Calculated properties

- AlCo2Ge2 (#164): PBEsol bulk modulus 157 GPa
- Ca2BeSbBi (#36): PET-OMAD-S+D3(BJ) (machine-learned potential) bulk modulus 46 GPa
- Sr2AuSb (Amm2): GAM (remark: doubtful: it relaxed to a cell whose proportions differ from the given one's by over 8%) bulk modulus 28 GPa
- Au2HfSr (#123): HSE06 bulk modulus 80 GPa
- Co5Ni (#10): EAM (force field) bulk modulus 178 GPa
- InAgCd2S4 (#8): PET-OMAD-S (machine-learned potential) bulk modulus 58 GPa
- LaY2Tl3S3TeSe2 (Cm): MACE-MPA-0 (machine-learned potential) bulk modulus 33 GPa
- Al4Ga3ZnSr2 (#115): PBEsol bulk modulus 59 GPa
- Lu2NBi (#129): PBEsol bulk modulus 82 GPa
- PtNb (#129): HSE06 bulk modulus 232 GPa
- AlLuIn2S6 (#146): PBEsol bulk modulus 85 GPa
- CdHgZnSe3 (Cm): PBEsol bulk modulus 54 GPa
- Sc4PS3 (Pm-3m): PBEsol bulk modulus 110 GPa
- AuAgLu2Sr2S6 (#38): PBEsol bulk modulus 61 GPa
- BaV2PdO8 (P-3): SevenNet-l3i5 (machine-learned potential) bulk modulus 29 GPa
- SnPb5Te6 (#164): GFN1-xTB (tight binding) bulk modulus 98 GPa
- V4I5Br3 (Cm): rVV10 (remark: not the ground state) bulk modulus 24 GPa
- AlW3Zr2 (#166): SevenNet-0 (machine-learned potential) bulk modulus 190 GPa
- BaCo2SbAs (I4mm): PBEsol bulk modulus 74 GPa
- Zn3BeSTe3 (#160): PBEsol bulk modulus 58 GPa
- TaAlPb2O6 (#225): SevenNet-0+D3(BJ) (machine-learned potential) bulk modulus 186 GPa
- MoTiNb2 (#35): MACE-MPA-0 (machine-learned potential) bulk modulus 162 GPa
- RuV2 (#139): LDA bulk modulus 270 GPa
- Ga2RhRu (#123): BEEF-vdW bulk modulus 186 GPa
- Al2GaYN4 (#111): PBEsol bulk modulus 165 GPa
- CuV5 (#65): PBEsol bulk modulus 192 GPa
- CuLaBaSe4 (#107): HSE06 bulk modulus 60 GPa
- Lu4Ti2MgZnN2 (I4/mmm): PBEsol bulk modulus 109 GPa
- Ga2Te2BrI (#8): rVV10 bulk modulus 18 GPa
- ReAlSn (P4/nmm): PBEsol bulk modulus 166 GPa
- Ta5Sc (#65): PBEsol bulk modulus 164 GPa
- Zn3HgCd2Te6 (#156): Stillinger-Weber (force field) bulk modulus 48 GPa